Computed values

formula  space group  functional  theoretical least direct gap with spin-orbit coupling [eV]
O12UY6  #148  r2SCAN  2.07
Br3PbRb  #62  r2SCAN+rVV10  2.76
BiFO3S  #11  r2SCAN  2.79
AcCuPbS3  #11  r2SCAN+rVV10  1.51
CLiPaSe  #166  r2SCAN  0.86
MgZrPd2Sb2  I-42d  r2SCAN  0.37
BiF5N2  #71  r2SCAN+rVV10  3.21
InPo2Tl  #140  r2SCAN+rVV10  0.25
KO8TaV2  #62  r2SCAN  3.22
Ag3SbSe3  #14  r2SCAN  1.42
N2SeTe2Y4  #12  r2SCAN  0.76
Ag2GeSiTe4  Fmm2  r2SCAN+rVV10  0.20
N6Na3NpTh2  #12  r2SCAN  0.71
Ba3O6Te  #148  r2SCAN  3.37
Ba2Li2O40P12Pb7  #2  r2SCAN  4.13
GeLi2PbTe4  #8  r2SCAN+rVV10  0.73
HfI4  #15  r2SCAN+rVV10  2.03
ClGaI  #12  r2SCAN+rVV10  2.47
Ac2K2O10Zr3  #139  r2SCAN  3.95
Ag2Pt(NH3)4(C2O4)2  #14  r2SCAN+rVV10  1.46
Be2Cl8CsSb  #148  r2SCAN+rVV10  3.42
BaBr5Cs2Tl  #36  r2SCAN+rVV10  3.24
KUSbO6  Ima2  r2SCAN  1.76
MgSn2Te3  #70  r2SCAN+rVV10  0.65